DFT results

formula & symmetry & system & theory & remark & result \\
\hline
ZnO in the wurtzite structure & - & film orientation (0001), biaxial strain -1%, switching path: uniform, via layered hexagonal & r²SCAN+rVV10 & not checked against measurements & activation barrier for ferroelectric switching 313.3 meV per formula unit \\
clean TiN(100) & - & reaction H2 → H* + H* (dissociative adsorption), 1.16 nm² surface cell & RPBE//r²SCAN+rVV10 & r2SCAN+rVV10 missed its lab check on barriers & ΔE$_{TS}$ with reactants at infinite separation as reference 1.02 eV; activation energy of the reverse reaction 0.06 eV \\
β-Si$_{3}$N$_{4}$ & P6$_{3}$/m & nitrogen self-interstitial (N$_\text{i}$), spin state with total moment 1 μB for defect charge +2 and 0 μB for defect charge +1 & r2SCAN & one charge would lose its carrier to a band; this method missed its lab check & (1+/2+) thermodynamic transition level above the valence band edge -0.23 eV; (1+/2+) thermodynamic transition level below the conduction band edge 5.22 eV \\
bare Ru(0001) & - & HfCl4 adsorbed on a full inhibitor layer of pivalic acid (bound by tBuCOOH → C5H9O2* + ½ H2; 3.8 per nm²), less one molecule per cell,, 1.57 nm² cell & r²SCAN+rVV10 & it binds more strongly between the inhibitors & shortest hafnium–hydrogen distance, from the molecule to an inhibitor 3.21 Å; elevation of the precursor's Hf above the highest non-hydrogen atom of the undisturbed layer 1.4 Å; Bader charge of the adsorbate -0.01 e \\
Br-covered Si(111) & - & reaction H(g) + Br* → HBr(g) (abstraction by a radical) at a surface Si atom, 1.15 nm² cell & RPBE//r²SCAN+rVV10 & r2SCAN+rVV10 missed its lab check on barriers & energetic span of the reaction path, desorption included (largest rise from any state to a later one) 0.00 eV \\
TaN(001)/m-HfO$_{2}$(001)/TaN(001) stack & - & Ta atom (bonded to 5 N at 2.29 to 2.37 Å, 1 Ta at 2.82 Å and 1 Hf at 3.16 Å; in the electrode's outer plane) in a stack & r²SCAN ΔSCF & atoms' shifts narrowly missed their lab check; one small model of the interface; the stack has a lower, rebuilt form & ΔBE (Ta 4f, Fermi-referenced solid minus vacuum-referenced TaF$_{5}$ gas) -12.25 eV; Ta 4f chemical shift from the mean binding energy in the electrode interior -0.31 eV \\
free pair of neutral helium and silver atoms & - & state: lowest found, energy reference: free atoms & scalar-relativistic Hartree-Fock & not checked against measurements & pair interaction energy at an interatomic distance of 0.7 Å 71.71 eV; pair interaction energy at an interatomic distance of 0.8 Å 45.08 eV; pair interaction energy at an interatomic distance of 0.9 Å 28.91 eV; pair interaction energy at an interatomic distance of 1 Å 18.69 eV; pair interaction energy at an interatomic distance of 1.1 Å 12.17 eV; pair interaction energy at an interatomic distance of 1.2 Å 8.007 eV \\
α-quartz SiO$_{2}$ & - & gold at an interstitial site (Au$_\text{i}$), spin state with total moment 1 μB for defect charge +2 and 0 μB for defect charge +1 & HSE06 & such values missed their lab check & photoluminescence linewidth at 0 K for recombination of a conduction-band electron with the defect in charge state +2 0.61 eV \\